Computed values

one-shot HSE06 on r²SCAN+rVV10 orbitals and geometries predicts that a freestanding (001)-oriented tetragonal Hf0.5Zr0.5O2 (P42/nmc) thin film with a thickness of 6 cation layers (cations ordered in alternating Hf and Zr planes, 2 HCl added to each face of the 26 Å² surface cell, Miller indices for a 3.6 × 3.6 × 5.2 Å cell) (remark: not checked against measurements; sensitive to the arrangement of H; the k-mesh can miss a band edge) has a χ (bulk CBM, two-surface average) of 3.90 eV.

r²SCAN+rVV10 predicts that an unsupported 5-cation-layer ZrO2 (-111) slab cleaved from the monoclinic P21/c phase (H2O adsorbed on both faces, 4 per 44 Å² on each) (remark: not checked against measurements; some molecules are loosely bound and turn easily; sensitive to the arrangement of H; the k-mesh can miss a band edge) has a χ (bulk CBM, two-surface average) of 1.42 eV.

one-shot HSE06 on r²SCAN+rVV10 orbitals and geometries predicts that a free-standing (100)-oriented film of polar orthorhombic HfO2 (Pmn21, 8 cation layers thick) (pristine surface, indexed using lattice parameters 3.4, 5.1 and 3.8 Å) (remark: not checked against measurements; the k-mesh can miss a band edge) has a χ (bulk CBM, two-surface average) of 1.00 eV.